Hf on Al's site next to interstitial O in alpha-Al2O3 (R-3c) (charge 0, spin 1/2, about C1 symmetry, nucleus: O with 3 Al at 1.79 to 1.99 Å and 1 Hf at 2.00 Å, 3.77 Å from the atom with the most spin) was studied in PBEsol on HSE06 geometries (remark: this charge is never the stable one), where its isotropic hyperfine interaction with the oxygen-17 nucleus equals -8.71 MHz, its axial component of the ¹⁷O hyperfine tensor, (A∥ − A_iso)/2 equals -8.20 MHz, its eQV_zz/h at the ¹⁷O nucleus equals 2.25 MHz and its N↑ − N↓ in the atom's Voronoi cell equals 0.045 electrons.
A complex of fluorine incorporated on the oxygen sublattice and nitrogen incorporated on the oxygen sublattice in hafnium zirconium oxide (HfZrO4) (Pc) (polar orthorhombic phase, Hf and Zr in alternate (001) planes, charge -1, spin 1/2, on the O site with 1 Hf and 2 Zr at a mean 2.11 Å and the O site with 2 Hf and 2 Zr at a mean 2.19 Å, about C1 symmetry, nucleus: O with 2 Zr at 2.01 to 2.20 Å and 1 Hf at 2.08 Å, 2.2 Å from the atom with the most spin) was studied in PBEsol on HSE06 geometries, where its isotropic hyperfine interaction with the oxygen-17 nucleus equals -3.70 MHz, its axial component of the ¹⁷O hyperfine tensor, (A∥ − A_iso)/2 equals -2.99 MHz, its eQV_zz/h at the ¹⁷O nucleus equals 1.47 MHz and its N↑ − N↓ in the atom's Voronoi cell equals 0.050 electrons.
C on O's site next to La on Hf's site in monoclinic HfO2 (P21/c) (charge 0, spin 1/2, on the O site with 4 Hf at a mean 2.20 Å, about C1 symmetry, nucleus: O with 3 Hf at 2.02 to 2.14 Å, 4.49 Å from the atom with the most spin) was studied in DD-PBE0 on HSE06 geometries, where its isotropic hyperfine interaction with the oxygen-17 nucleus equals -11.6 MHz, its axial component of the ¹⁷O hyperfine tensor, (A∥ − A_iso)/2 equals -2.53 MHz, its eQV_zz/h at the ¹⁷O nucleus equals -1.00 MHz and its N↑ − N↓ in the atom's Voronoi cell equals 0.015 electrons.
Within PBEsol on HSE06 geometries, rhodium incorporated on the germanium sublattice in rutile GeO2 (P4_2/mnm) (charge +1, spin 1, about D2h symmetry, nucleus: O with 2 Ge at 1.90 to 1.91 Å and 1 Rh at 1.92 Å, 1.92 Å from the atom with the most spin, mean of 2 alike) is found to have an isotropic hyperfine interaction with the oxygen-17 nucleus of -1.37 MHz, an axial component of the ¹⁷O hyperfine tensor, (A∥ − A_iso)/2 of -7.73 MHz, an eQV_zz/h at the ¹⁷O nucleus of 6.81 MHz and a N↑ − N↓ in the atom's Voronoi cell of 0.118 electrons.
Within PBEsol on HSE06 geometries, niobium incorporated on the magnesium sublattice in magnesium oxide (MgO) (Fm-3m) (charge +2, spin 1/2, about D4h symmetry, nucleus: O with 1 Nb at 2.09 Å and 5 Mg at 2.15 to 2.17 Å, 2.09 Å from the atom with the most spin, mean of 4 alike) is found to have an isotropic hyperfine interaction with the oxygen-17 nucleus of 0.72 MHz, an axial component of the ¹⁷O hyperfine tensor, (A∥ − A_iso)/2 of -8.06 MHz, an eQV_zz/h at the ¹⁷O nucleus of 1.25 MHz and a N↑ − N↓ in the atom's Voronoi cell of 0.062 electrons.
Within DD-PBE0 on HSE06 geometries, a complex of aluminum incorporated on the zirconium sublattice and aluminum incorporated on the zirconium sublattice in monoclinic ZrO2 (charge -1, spin 1/2, about C1 symmetry, nucleus: O with 1 Al at 1.84 Å and 2 Zr at 2.19 to 2.23 Å, 2.4 Å from the atom with the most spin) (remark: this charge is never the stable one) is found to have an isotropic hyperfine interaction with the oxygen-17 nucleus of -39.2 MHz, an axial component of the ¹⁷O hyperfine tensor, (A∥ − A_iso)/2 of -31.3 MHz, an eQV_zz/h at the ¹⁷O nucleus of -2.63 MHz and a N↑ − N↓ in the atom's Voronoi cell of 0.186 electrons.
La on Hf's site next to Y on Hf's site in HfSiO4 (I41/amd) (charge 0, spin 1, about C1 symmetry, nucleus: O with 1 Si at 1.66 Å and 2 Hf at 2.18 to 2.29 Å, 2.26 Å from the atom with the most spin) was studied in PBEsol on HSE06 geometries (remark: the defect's images may have set the spin's place), where its isotropic hyperfine interaction with the oxygen-17 nucleus equals -16.4 MHz, its axial component of the ¹⁷O hyperfine tensor, (A∥ − A_iso)/2 equals -23.7 MHz, its eQV_zz/h at the ¹⁷O nucleus equals 3.35 MHz and its N↑ − N↓ in the atom's Voronoi cell equals 0.297 electrons.
Within hybrid DFT (HSE06), C on O's site next to interstitial Li in α-quartz SiO2 (P3221) (charge 0, spin 1/2, about C1 symmetry, nucleus: O with 2 Si at 1.60 Å, 2.79 Å from the atom with the most spin) is found to have an isotropic hyperfine interaction with the oxygen-17 nucleus of -3.41 MHz, an axial component of the ¹⁷O hyperfine tensor, (A∥ − A_iso)/2 of -3.14 MHz, an eQV_zz/h at the ¹⁷O nucleus of -5.71 MHz, an EFG asymmetry parameter η of 0.24, a N↑ − N↓ in the atom's Voronoi cell of 0.017 electrons and a site-projected net spin of s character (PAW sphere) of 0.001 electrons.
Yttrium incorporated on the zirconium sublattice in zircon (ZrSiO4) (charge 0, spin 1/2, about C1 symmetry, nucleus: O with 1 Si at 1.64 Å and 2 Zr at 2.16 to 2.28 Å, 2.69 Å from the atom with the most spin) was studied in DD-PBE0 on HSE06 geometries (remark: the defect's images may have set the spin's place), where its isotropic hyperfine interaction with the oxygen-17 nucleus equals -4.93 MHz, its axial component of the ¹⁷O hyperfine tensor, (A∥ − A_iso)/2 equals -2.53 MHz, its eQV_zz/h at the ¹⁷O nucleus equals 3.26 MHz and its N↑ − N↓ in the atom's Voronoi cell equals 0.013 electrons.
A complex of gallium incorporated on the titanium sublattice and gallium incorporated on the titanium sublattice in rutile TiO2 (charge -1, spin 1/2, about C2 symmetry, nucleus: O with 3 Ti at 1.94 to 2.00 Å, 2.74 Å from the atom with the most spin, mean of 4 alike) was studied in PBEsol on HSE06 geometries (remark: this charge is never the stable one), where its isotropic hyperfine interaction with the oxygen-17 nucleus equals -2.21 MHz, its axial component of the ¹⁷O hyperfine tensor, (A∥ − A_iso)/2 equals -5.44 MHz, its eQV_zz/h at the ¹⁷O nucleus equals 1.15 MHz and its N↑ − N↓ in the atom's Voronoi cell equals 0.033 electrons.
A complex of hafnium incorporated on the yttrium sublattice and hydrogen at an interstitial site in cubic Y2O3 (Ia-3) (charge +1, spin 1/2, on the Y site with 6 O at a mean 2.28 Å, about C1 symmetry, nucleus: O with 4 Y at 2.26 to 2.33 Å and 1 H at 2.48 Å, 2.48 Å from the atom with the most spin) was studied in r2SCAN on HSE06 geometries (remark: this charge is never the stable one; in a test radical the isotropic part was over 25% off the all-electron value), where its isotropic hyperfine interaction with the oxygen-17 nucleus equals -16.2 MHz and its axial component of the ¹⁷O hyperfine tensor, (A∥ − A_iso)/2 equals -10.1 MHz.
Cu on Zn's site next to Ga on Zn's site in wurtzite ZnO (P63mc) (charge +1, spin 1/2, about C1 symmetry, nucleus: O with 1 Ga at 1.84 Å, 2 Zn at 2.01 Å and 1 Cu at 2.20 Å, 2.2 Å from the atom with the most spin) was studied in PBEsol on HSE06 geometries, where its isotropic hyperfine interaction with the oxygen-17 nucleus equals 3.96 MHz, its axial component of the ¹⁷O hyperfine tensor, (A∥ − A_iso)/2 equals 0.82 MHz, its eQV_zz/h at the ¹⁷O nucleus equals -2.54 MHz and its N↑ − N↓ in the atom's Voronoi cell equals 0.004 electrons.
Within DD-PBE0 on HSE06 geometries, Cd on Ga's site in beta-Ga2O3 (C2/m) (charge 0, spin 1/2, on the Ga site with 6 O at a mean 2.00 Å, about C1 symmetry, nucleus: O with 3 Ga at 1.85 to 2.05 Å and 1 Cd at 2.21 Å, 3.07 Å from the atom with the most spin) is found to have an isotropic hyperfine interaction with the oxygen-17 nucleus of -5.29 MHz, an axial component of the ¹⁷O hyperfine tensor, (A∥ − A_iso)/2 of -8.06 MHz, an eQV_zz/h at the ¹⁷O nucleus of -2.74 MHz and a N↑ − N↓ in the atom's Voronoi cell of 0.045 electrons.
Within PBEsol on HSE06 geometries, Zr on La's site next to a vacancy of O in hexagonal La2O3 (P-3m1) (charge -2, spin 3/2, on the O site with 4 La at a mean 2.39 Å, about C3v symmetry, nucleus: O with 4 La at 2.35 to 2.43 Å, 2.39 Å from the atom with the most spin, mean of 6 alike) is found to have an isotropic hyperfine interaction with the oxygen-17 nucleus of -0.13 MHz, an axial component of the ¹⁷O hyperfine tensor, (A∥ − A_iso)/2 of -0.54 MHz, an eQV_zz/h at the ¹⁷O nucleus of 0.56 MHz and a N↑ − N↓ in the atom's Voronoi cell of 0.044 electrons.
Within hybrid DFT (HSE06), ruthenium incorporated on the titanium sublattice in tetragonal SrTiO3 (I4/mcm) (charge +2, spin 1, about C1 symmetry, nucleus: O with 1 Ru at 1.87 Å, 1 Ti at 2.12 Å and 3 Sr at 2.71 to 2.81 Å, 1.87 Å from the atom with the most spin) (remark: some of the distortion may be the host's own) is found to have an isotropic hyperfine interaction with the oxygen-17 nucleus of -3.21 MHz, an axial component of the ¹⁷O hyperfine tensor, (A∥ − A_iso)/2 of -9.71 MHz, a N↑ − N↓ in the atom's Voronoi cell of 0.084 electrons, a site-projected net spin of s character (PAW sphere) of 0.001 electrons and an integrated p spin density inside the atomic PAW sphere of 0.062 electrons.
Within r2SCAN on HSE06 geometries, osmium incorporated on the tin sublattice in rutile SnO2 (charge +3, spin 1/2, about D2h symmetry, nucleus: O with 3 Sn at 2.04 to 2.12 Å, 3.76 Å from the atom with the most spin, mean of 4 alike) (remark: in a test radical the isotropic part was over 25% off the all-electron value) is found to have an isotropic hyperfine interaction with the oxygen-17 nucleus of -10.8 MHz and an axial component of the ¹⁷O hyperfine tensor, (A∥ − A_iso)/2 of -3.62 MHz.